Q: What does r²SCAN give for Pd2CuAg [P4/mmm]?
A: The average Bader volume of Pd is 16.0 Å3, the average Bader volume of Cu is 10.9 Å3 and the average Bader volume of Ag is 15.6 Å3.

Q: What does r²SCAN give for Y5Ca3S8 [No. 166]?
A: The average Bader volume of Ca is 12.9 Å3, the average Bader volume of Y is 15.4 Å3 and the average Bader volume of S is 28.8 Å3.